Calculations on the ligand-exchange pathway from WO(CH3)3Cl + Al(CH3)3 to WO(CH3)4 + Al(CH3)2Cl in the gas phase with ωB97X-D3(BJ) yield a W-C distance (new bond in the first product) of 2.15 Å, a W-C Mayer bond order (new bond in the first product) of 1.01, a Hirshfeld charge on the W in the first product of 0.75 e, a Al-Cl distance (new bond in the second product) of 2.11 Å, a Al-Cl Mayer bond order (new bond in the second product) of 1.14 and a Hirshfeld charge on the Al in the second product of 0.58 e.
With ωB97X-D3(BJ), we obtain for the reactant complex of the gas-phase protolysis WH2Cp2 + CH3C(O)OH → WH2(CH3C(O)O)Cp + CpH (multiplicity = 1) a W-C distance (bond that the reaction breaks) of 2.23 Å, a W-C Mayer bond order (bond that the reaction breaks) of 2.50, a H-O distance (bond that the reaction breaks) of 0.99 Å, a H-O Mayer bond order (bond that the reaction breaks) of 0.89, a W-O distance (bond that the reaction forms) of 3.70 Å and a W-O Mayer bond order (bond that the reaction forms) of 0.00.